DFT results

An atomically thin sheet of Sb₄Se₃Te₃ (C2/m, #12) (2L) was studied in PBE+D3(BJ), where its electron affinity χ equals 4.57 eV.
Within PW91, the (112̄0) facet of Pb₃SSeTe (P3m1, #156) (10.9 Å thick film) is found to have an electron affinity χ of 3.96 eV.
The (112̄0) facet of CdHgSeTe (R3m, #160) (8.9 Å thick film) was studied in PBE+D3, where its electron affinity χ equals 4.14 eV.
Within HSE06@PBE, the (101̄0) facet of ZnO (8.5 Å thick film) is found to have an electron affinity χ of 4.74 eV. When it is measured, the electron affinity is 4.6 eV (single crystal, (10-10) face, sputtered and annealed, extrapolated to time zero after annealing, ARUPS).
An atomically thin sheet of GaS was studied in SCAN, where its electron affinity χ equals 3.78 eV.
The (0001) facet of α-Ga₂O₃ (13.4 Å thick film) was studied in GGA-PBEsol, where its electron affinity χ equals 4.13 eV. Measurements on Ga2O3 (C2/m) find an electron affinity of 4 eV.
Within r²SCAN, the (001) facet of rutile TiO₂ (P4₂/mnm, #136) (4.4 Å thick film) is found to have an electron affinity χ of 3.87 eV. In experiments on TiO2 (rutile, P42/mnm), the electron affinity is 3.9 eV (approximate).
An atomically thin sheet of Ga₂SeS (C2/m, #12) (1-layer slab) was studied in LDA, where its electron affinity χ equals 4.12 eV.
Within GGA-PBE, the (100) facet of Si₅C₂Ge₃ (I4̄m2, #119) (3.6 Å thick film) is found to have an electron affinity χ of 4.30 eV.
The (010) facet of Ga₃InN₄ (Cm, #8) (8.3 Å thick film) was studied in LDA, where its electron affinity χ equals 4.74 eV.
The (101) surface of HfO2 (P42/nmc) (11.7 Å film) was studied in GGA-PBE, where its electron affinity χ equals 2.54 eV. In the lab, HfO2 (phase not stated) shows an electron affinity of 2.7 eV.
The (100) facet of HfTiO₄ (C2/m, #12) (5.1 Å thick film) was studied in WC, where its electron affinity χ equals 3.06 eV.